crystal; system; functional; remark; E_ads − E_ads(clean surface), positive if weaker [eV]
chd adsorbed on Ru(0001) precovered with 1.9 chd per nm²; 1.59 nm² cell, chd: 1,3-cyclohexadiene; r2SCAN+rVV10//rev-vdW-DF2; "the same calculation in rev-vdW-DF2 missed its lab check on clean surfaces; the clean surface's cell may differ in width"; 0.59